First-principles data

crystal & symmetry & system & functional & remark & result \\
\hline
SnNiAuIn (010) surface & No. 12 & film 6.2 angstroms in thickness & MACE-MPA-0 (machine-learned potential) & - & surface energy σ 0.8 J/m2 \\
PbCo2F6 & P-31m & - & PBEsol & - & maximum atom-resolved spin moment 2.559 μ_B \\
Sc6P3As2Sb & P-1 & Hf substituting for Sc (next to 2 As, 3 P and 1 Sb), 1 in 18 & TM & doubtful: it includes the strain energy of another functional's geometry & energy of substitution 0.3 eV \\
PdPt3Te8 & R-3 & - & r2SCAN & doubtful: differences from other cells or methods may come from unequal k-meshes, smearings or other settings & bulk modulus B 93 GPa \\
PdPt (11$\bar{2}$0) surface & No. 187 & film 9.5 angstroms in thickness & HSE06 & doubtful & mean density of states in a window of roughly ±0.2 eV centred on E$_F$ 1.207 states/eV per atom \\
avogadrite (potassium tetrafluoroborate) & No. 62 & (010)-oriented surface, film 8.2 angstroms in thickness & r2SCAN & - & E$_{vac}$ − E$_{CBM}$ 0.8 eV \\
Zn$_2$MgN$_2$ (10$\bar{1}$1) surface & No. 164 & film 7.7 angstroms in thickness & optPBE-vdW & - & ionization potential 4.2 eV \\
zirconium diselenide & No. 227 & - & PBEsol & - & bulk modulus B 37 GPa \\